Simulation summary

At the HSE06 on r2SCAN geometries level, Si interstitial at the interstitial-type Frank partial dislocation in Si in #227 (Burgers vector 1/3⟨111⟩, line along ⟨110⟩, fault plane (111), core structure: 5/7 ring, with every atom fourfold, one defect per 15.4 Å of line) (remark: the same calculation in r2SCAN missed its lab check) shows a binding energy to the dislocation (positive if they attract, Fermi level 0.19 eV above the valence band) of 2.04 eV and a binding energy to the dislocation (positive if they attract, Fermi level 0.8 eV above the valence band) of 3.12 eV.

According to r2SCAN meta-GGA, interstitial H in TiB2 in P6/mmm (most stable site, H next to 1 B and 3 Ti) has a vibrational energy ħω of H in the fixed host (lowest of three modes) of 117 meV, a vibrational energy ħω of H in the fixed host (middle of three modes) of 191 meV and a vibrational energy ħω of H in the fixed host (highest of three modes) of 191 meV.

At the transition-state theory on r2SCAN+rVV10 level, the reaction MoF6 → MoF5* + F* at a full inhibitor layer of acetic acid (bound by AcOH + OH* → C2H3O2* + H2O; 3.4 per nm²) on OH-terminated amorphous SiO2 (4.1 OH nm⁻²) (1.45 nm² cell, gas at 10 Pa) (remark: not checked against measurements; an unconfirmed saddle; one patch of a glass that a learned potential made; the slab has a lower form; with estimated vibrations) shows a log10 of the prefactor of the reaction from the adsorbed state in s⁻¹ (400 °C) of 13.2 and a log10 of the rate constant of the reaction from the adsorbed state in s⁻¹ (400 °C) of 2.2.

At the CCSD(T)//PBE0-D3(BJ) level, the gas-phase reaction OCHCHCO → CHCHO + CO (remark: not checked against measurements; a species has a lower, rearranged form) shows a reaction enthalpy at 298 K of 307.4 kJ/mol.

At the r2SCAN ΔSCF level, a W atom (bonded to 2 O at 2.11 to 2.18 Å and 7 W at 2.64 to 3.23 Å; in the electrode's outer plane) in a stack of W(110)–monoclinic HfO2(010)–W(110) junction with O added at an areal density of 5.6 nm⁻² (remark: atoms' shifts narrowly missed their lab check; one small model of the interface) shows a core-level W 4f7/2 binding energy (from the Fermi level, calibrated to one measured line) of 31.31 eV and a core-level W 4f binding-energy shift (relative to the mean line inside the electrode) of 0.22 eV.

At the LC-ωPBE-D3(BJ)/SMD//B3LYP-D4 level, Si–O bond cleavage in Si(OH)2F-OSi(OH)3 (SiO2 cluster model) by HF with acetic acid in aqueous solution (3 further explicit waters, etchant at 1 mol/L, its parts already together, associative path) (remark: this method missed its lab check) shows a Gibbs energy barrier at 25 °C (largest rise from the reactants or any minimum reached first) of 41.4 kJ/mol and a log10 of the Eyring rate per bond in s⁻¹ (25 °C, 1 mol/L of preassociated etchant) of 5.5.

According to DD-PBE0, the chlorine-on-oxygen substitutional defect in amorphous indium-gallium-zinc oxide (In:Ga:Zn molar ratio of 10:1:1) (at an O site originally bonded to Ga at 1.86 Å, In at 2.18 Å, In at 2.24 Å, In at 2.28 Å) (remark: a learned potential made the glass; not checked against measurements; one site in one model; includes a lasting rearrangement of the glass) has a reaction energy of filling the O vacancy (negative if favourable) (from ½Cl2, charge 0 when empty and +1 when filled, Fermi level at the conduction band minimum) of -1.74 eV and a reaction energy of filling the O vacancy (negative if favourable) (from ½Cl2, charge +2 when empty and +1 when filled, Fermi level at the conduction band minimum) of -1.95 eV.

According to transition-state theory on ωB97M-V//r2SCAN+rVV10, the reaction Ge-H* + SiMe3(NMe2) → Ge-SiMe3* + HNMe2 (SiMe3(NMe2) = (dimethylamino)trimethylsilane) on dimerized Ge(100)-(2×1) surface saturated with one H atom per dimer atom (1.28 nm² cell, gas at 10 Pa) (remark: r2SCAN+rVV10 missed its lab check on sticking probabilities) has a log10 of the net rate per site in s⁻¹, ignoring competing reactions (150 °C) of -9.6, a log10 of the net rate per site in s⁻¹, ignoring competing reactions (250 °C) of -8.1, a log10 of the net rate per site in s⁻¹, ignoring competing reactions (350 °C) of -7.1 and a log10 of the net rate per site in s⁻¹, ignoring competing reactions (450 °C) of -6.3.

At the r2SCAN meta-GGA level, diffusion of the Co self-interstitial along the coincidence interface of Si-terminated CoSi2(111) with β-Si3N4(0001) (matched at 4:1 surface cells, rotated by 0°, Si3N4 strained by -1.2% and -1.2%) (remark: this method missed its lab check; an idealized interface; not relaxed in its magnetic state) shows a segregation energy from the same defect in bulk CoSi2 (negative if bound) of 0.19 eV.

At the scalar-relativistic r2SCAN level, a two-atom system of uncharged Ge and Rh in free space (lowest electronic state found) shows an energy of the next electron configuration found above the lowest (0.5 Å apart) of 0.63 eV, an energy of the next electron configuration found above the lowest (0.6 Å apart) of 0.86 eV, an energy of the next electron configuration found above the lowest (0.7 Å apart) of 0.74 eV, an energy of the next electron configuration found above the lowest (0.8 Å apart) of 0.06 eV, an energy of the next electron configuration found above the lowest (0.9 Å apart) of 0.39 eV and an energy of the next electron configuration found above the lowest (1 Å apart) of 0.15 eV.

According to HSE06 on r2SCAN geometries, a metal with a share of the trapped electrons at interstitial H (charge -1; with two electrons trapped on metals) in amorphous mixed oxide of indium, gallium and zinc in the atomic proportions 3:2:1 (remark: such values missed their lab check, which had only other elements; a learned potential made the glass; some sites may ionize in a larger cell; most sites include a lasting rearrangement of the glass; most sites are probably less stable than at charge +1) has a size of the quadrupole coupling C_Q of ¹¹⁵In (mean over 15 sites where that is In) of 268 MHz, a size of the quadrupole coupling C_Q of ¹¹⁵In (lowest of 15 sites where that is In) of 178 MHz, a size of the quadrupole coupling C_Q of ¹¹⁵In (highest of 15 sites where that is In) of 400 MHz, a scatter (1σ) of the size of the quadrupole coupling C_Q of ¹¹⁵In (over 15 sites where that is In) of 64 MHz, a size of the quadrupole coupling C_Q of ¹¹⁵In (mean over the 8 sites where it's bonded to 4 O) of 289 MHz and a size of the quadrupole coupling C_Q of ¹¹⁵In (mean over the 4 sites where it's bonded to 5 O) of 239 MHz.

At the r2SCAN+rVV10 level, one Sr adatom on freestanding monolayer h-BN with a ring vacancy of six atoms whose 6 edge atoms each bear one H (where it lands, in a periodic sheet of 72 atoms) shows a highest filled level relative to the vacuum (on the atom's side) of -3.31 eV and a lowest empty level relative to the vacuum (on the atom's side) of -1.92 eV.

According to r2SCAN-D4//ωB97X-D3(BJ), the gas-phase reaction MoO2Br2 + Si(OH)(NH2)3 → MoO2(OSi(NH2)3)Br + HBr (second reactant: a molecular model of a silanol on nitride; surface modeled: silicon nitride) (remark: not checked against measurements; the saddle lies below the separated products; another of the model's groups binds in the highest saddle, which may lie too low) has an activation enthalpy at 298 K (from separated reactants, singlet path) of -16.0 kJ/mol.

According to LAK on r2SCAN geometries, a Ga atom (bonded to 5 O; 3.91 Å from the defect) at an O vacancy holding one H (charge -1; as H on metal; the missing O was bonded to 2 In and 1 Ga; nearest metals In at 1.4 Å, In at 2.1 Å, Ga at 2.7 Å, Ga at 3.2 Å and Zn at 3.2 Å) in low-density a-InGaZnO4 (ρ = 5.53 g/cm³) (remark: such values missed their lab check; a learned potential made the glass; it may ionize in a larger cell; metals trap two of the electrons, and in HSE06 such forms are almost never as stable as charge +1; the sign means little, as η is near 1) has a quadrupole coupling C_Q of ⁷¹Ga of 21.0 MHz.

At the r2SCAN meta-GGA level, ruthenium on a gold site at a coherent twin boundary (CTB) on (111) in Au in #225 (remark: not checked against measurements) shows a segregation energy (on the site nearest the fault plane, negative if bound) of 0.111 eV and a segregation energy (on the lowest site near the fault, negative if bound) of 0.032 eV.

According to CCSD(T)//ωB97X-D3(BJ), the gas-phase DEA pathway of Se(CF3)Cl with SeCl⁻ as the ionic fragment and CF3 as the neutral fragment (remark: not checked against measurements) has a thermochemical threshold energy at 0 K of 0.09 eV.

According to HSE06 hybrid DFT, C on N's site next to a vacancy of O in Si2N2O in Cmc21 (charge +2, spin 1/2, about C1 symmetry, nucleus: Si with 1 O at 1.62 Å and 3 N at 1.71 to 1.74 Å, 4.46 Å from the atom with the most spin) (remark: the isotropic part lacks core polarization) has a principal ²⁹Si hyperfine value (smallest in size) of -4.67 MHz, a principal ²⁹Si hyperfine value (middle in size) of -4.77 MHz and a principal ²⁹Si hyperfine value (largest in size) of -7.03 MHz.

At the HSE06 ΔSCF on r2SCAN+rVV10 geometries level, a C atom (in C2F3O2; bonded to 3 F and C) of the adsorbed product of the step OH* + CF3COOH → O2CCF3* + H2O on α-Al2O3 (0001) (hydroxylated, bridging OH: 15.3 nm⁻²) (coverage 0.73 per nm²) (remark: its lab check passed, but had no case like this; the product may have lower forms) shows a core-level C 1s binding energy (from the vacuum level of the adsorbate-free surface, calibrated to one measured line) of 297.09 eV.

At the r2SCAN meta-GGA level, C_{N} in β-Si3N4 (charge +1, on the N site with 3 Si at 1.73 Å, atom: Si with 3 N at 1.72 to 1.73 Å and 1 C at 1.90 Å, 1.9 Å from the defect) shows a Bader charge of Si (ground state) of 3.01 e and a change in the Bader charge of Si (from the perfect crystal) of -0.07 e.

According to RPBE//rev-vdW-DF2, RhF5(ads) → RhF4(ads) + F(ads) on RhAl(110) with mixed Al/Rh termination has an activation barrier from the adsorbed reactant of 0.04 eV.

According to DFT-LDA, Ca-alloyed SrTiO3 perovskite with 4 Ca on the Sr sublattice per 8 formula units (one quasi-random cell, (001) film clamped to the lattice of SrMoO3, space group Pm) (remark: not checked against measurements; for one orientation of the dopants) has a mean in-plane stress (positive if tensile) of 5.1 GPa and an imposed biaxial strain (positive if tensile) of 2.52 %.

At the RPBE level, H migration by the interstitial mechanism in Ni in Fm-3m (path: the lowest for long-range travel) shows a migration barrier of 0.38 eV.

At the r2SCAN + T-matrix and Boltzmann transport level, N on Ge's site in zinc-blende GeSi in F-43m (ordered model, neutral, 1 unpaired electron, N relaxed off the site, 1e20 defects/cm³) (remark: this method missed its lab check; leaves out scattering by the defect's spin or reorientation; the real, disordered material conducts heat much less well) shows a mean phonon-defect scattering rate from the mass change alone (0.5 THz) of 0.0062 ns⁻¹, a mean phonon-defect scattering rate from the mass change alone (1 THz) of 0.098 ns⁻¹, a mean phonon-defect scattering rate from the mass change alone (1.5 THz) of 0.50 ns⁻¹, a mean phonon-defect scattering rate from the mass change alone (2 THz) of 1.7 ns⁻¹, a mean phonon-defect scattering rate from the mass change alone (3 THz) of 14 ns⁻¹ and a mean phonon-defect scattering rate from the mass change alone (4 THz) of 55 ns⁻¹.

At the r2SCAN+rVV10 level, W/1T-HfSe2 monolayer with one upper-face Se monovacancy (one W atom, no substrate) (where it lands from above, in a periodic sheet of 47 atoms) shows a highest filled level relative to the vacuum (on the atom's side) of -5.32 eV and a lowest empty level relative to the vacuum (on the atom's side) of -4.66 eV.